Calculated properties

* orthorhombic In2GaAlAs4 (No. 25), Sn-for-Al substitution (Sn_Al), site fraction 1/4: DFT-PBEsol calculated gap between filled and empty levels 0.000 eV
* orthorhombic BaPbZr2O6 (No. 38), neutral missing O atom (V_O) (site 4 of 4), 30 atoms/cell: HSE06@PBE calculated gap between filled and empty levels 2.586 eV
* trigonal CdZn5O6 (No. 156), P-for-O substitution (P_O) (site 4 of 6), 16.7% P-doped: DFT (r2SCAN) calculated gap between filled and empty levels 0.000 eV
* Ga2NAs (P3m1), neutral N vacancy (site 2 of 2), 32-atom cell: hybrid DFT (HSE06) calculated gap between filled and empty levels 0.000 eV